Calculated properties

Task: estimate the golden-rule ionisation rates on PBE orbitals with energies matched to HSE06 result for 1.4 µm of Ga2AsP, doped to 1e15 cm⁻³.
Answer: electron ionisation threshold energy 3.38 eV

Task: estimate the golden-rule ionisation rates on PBE orbitals with energies matched to HSE06 result for an Al$_{3}$GaSb$_{4}$ region 1.45 µm thick with a doping level of 1 × 10¹⁵ cm⁻³.
Answer: electron ionisation threshold energy 2.88 eV